Calculated properties

According to GGA-PBE, K4PdSn4 in P42/n has a density of 3.61 g/cm³, an energy above competing phases of 9 meV/atom and a cohesive energy of 2.53 eV/atom.
At the r2SCAN meta-GGA level, BaAu2Si2 in I4/mmm shows a density of 9.17 g/cm³, an energy above competing phases of 59 meV/atom, a cohesive energy of 4.11 eV/atom and a states at Fermi level of 0.36 per eV per atom.
According to r2SCAN meta-GGA, ThSiN3 in P2_1/c has a density of 8.21 g/cm³, an energy above competing phases of 162 meV/atom and a cohesive energy of 6.29 eV/atom.
At the r2SCAN+U level, Ca5Ti5Ge2F38 in P-1 shows a density of 2.80 g/cm³ and an energy above competing phases of -3 meV/atom.